crystal, system, method, remark, "core-level S 2p3/2 binding-energy shift (relative to S bonded to H and C in gaseous PhSH, after adding the adsorbate-free surface's work function) [eV]"
TiN(100) (clean surface), "S atom (bonded to H and C, and to Ti of the surface) of intact adsorbed PhSH, surface coverage 0.86 nm⁻²", RPBE ΔSCF on r2SCAN+rVV10 geometries, not checked against measurements, -2.30